Simulation summary

DFT (LDA) predicts that Al0.75Sc0.25N (wurtzite), Y content 8.33% of cation sites (film orientation (0001), +1% biaxial strain, Al32Sc12Y4N48 simulation cell, one quasi-random structure) (remark: the same calculation in r2SCAN+rVV10 missed its lab check) has a thickness-mode electromechanical coupling coefficient kt² of 26.1 %.
DFT (r2SCAN) gives indium- and yttrium-codoped wurtzite AlN, with 16.7% and 16.7% of cation sites occupied, respectively (fully relaxed, single Al32In8Y8N48 SQS) (remark: the same calculation in r2SCAN+rVV10 missed its lab check) a thickness-mode electromechanical coupling coefficient kt² of 8.2 %.
hybrid DFT (HSE06) gives wurtzite AlN with Sc on 25% of the cation sites, with the dopants filling adjacent basal planes in turn (stress-free, Al36Sc12N48 cell) (remark: the same calculation in r2SCAN+rVV10 missed its lab check) a thickness-mode electromechanical coupling coefficient kt² of 6.7 %.
DFT (r2SCAN) predicts that zinc- and silicon-codoped wurtzite AlN, with 8.33% and 8.33% of cation sites occupied, respectively (film orientation (0001), +3% biaxial strain, Al40Zn4Si4N48 simulation cell, one quasi-random structure) (remark: the same calculation in r2SCAN+rVV10 missed its lab check) has a thickness-mode electromechanical coupling coefficient kt² of 12.6 %.